Compound & Space group & System & Theory & Remark & Result \\
\hline
beta-Ga$_{2}$O$_{3}$ & - & magnesium–vacancy defect pair (Mg$_\text{Ga}$–Va$_\text{Ga}$), at Ga sites with 4 O neighbors (average 1.84 Å) and 4 O neighbors (average 1.84 Å), spin moment 2 μB in the +2 charge state and 1 μB in the +1 charge state & r2SCAN meta-GGA & the same atoms are lower as another defect; one charge would lose its carrier to a band; the host also self-traps holes; such energies were too low in their lab check & vertical optical ionization energy, hole to the valence band, initial charge state +2 0.96 eV \\
hexagonal La2O3 & P-3m1 & Sr on La's site, net spin 1 μB at charge 0 and 0 μB at charge -1 & HISS & the same atoms are lower as another defect; the host also self-traps holes; such values missed their lab check & vertical optical ionization energy, hole to the valence band, initial charge state 0 2.19 eV \\
alpha-quartz SiO$_{2}$ & #154 & germanium–vacancy defect pair (Ge$_\text{Si}$–Va$_\text{O}$), spin state with total moment 1 μB for defect charge -1 and 0 μB for defect charge -2 & HISS & the same atoms are lower as another defect; such values missed their lab check & vertical optical ionization energy, electron to the conduction band, initial charge state -2 2.31 eV; E$_{em}$ for hole capture at q = -2 (vertical, if radiative) 6.66 eV \\
wurtzite GaN & P63mc & P on N's site next to interstitial H, net spin 1 μB at charge 0 and 0 μB at charge -1, in a metastable form at charge -1 & HSE06 hybrid DFT & one charge is never the lowest (negative U); such energies were too low in their lab check & vertical optical ionization energy, electron to the conduction band, initial charge state -1 1.85 eV; E$_{em}$ for hole capture at q = -1 (vertical, if radiative) 1.36 eV \\
B4 ZnO & - & copper–hydrogen defect pair (Cu$_\text{Zn}$–H$_\text{i}$), spin state with total moment 1 μB for defect charge +1 and 0 μB for defect charge 0 & r2SCAN meta-GGA & such energies were too low in their lab check & vertical optical ionization energy, electron to the conduction band, initial charge state 0 1.25 eV \\
baddeleyite-type HfO$_{2}$ & - & magnesium–hydrogen defect pair (Mg$_\text{Hf}$–H$_\text{i}$), spin state with total moment 0 μB for defect charge +1 and 1 μB for defect charge 0 & r2SCAN meta-GGA & one charge is never the lowest (negative U); the host also self-traps holes; such energies were too low in their lab check & vertical optical ionization energy, hole to the valence band, initial charge state +1 4.34 eV \\
wurtzite AlN & #186 & tantalum on the aluminum site (Ta$_\text{Al}$), spin state with total moment 2 μB for defect charge 0 and 3 μB for defect charge -1 & HSE06 hybrid DFT & such energies were too low in their lab check & vertical optical ionization energy, electron to the conduction band, initial charge state -1 1.49 eV; E$_{em}$ for hole capture at q = -1 (vertical, if radiative) 4.11 eV \\
rutile TiO$_{2}$ & - & yttrium on the titanium site (Y$_\text{Ti}$), spin state with total moment 1 μB for defect charge 0 and 0 μB for defect charge -1 & HSE06 hybrid DFT & depends on the cell's size; the host also self-traps holes; such energies were too low in their lab check & vertical optical ionization energy, hole to the valence band, initial charge state 0 1.70 eV \\
zinc-blende GaAs & #216 & vacancy–hydrogen defect pair (Va$_\text{As}$–H$_\text{i}$), total magnetization 0 μB (charge 0) and 1 μB (charge -1), defect in a metastable atomic configuration at charges 0 and -1 & HSE06 hybrid DFT & one charge is never the lowest (negative U); such energies were too low in their lab check & vertical optical ionization energy, electron to the conduction band, initial charge state -1 0.54 eV; E$_{em}$ for hole capture at q = -1 (vertical, if radiative) 0.81 eV \\
β-Si$_{3}$N$_{4}$ & - & carbon on the silicon site (C$_\text{Si}$), spin state with total moment 0 μB for defect charge 0 and 1 μB for defect charge -1 & r2SCAN meta-GGA & one charge is never the lowest (negative U); such energies were too low in their lab check & vertical optical ionization energy, electron to the conduction band, initial charge state -1 2.94 eV; E$_{em}$ for hole capture at q = -1 (vertical, if radiative) 2.05 eV \\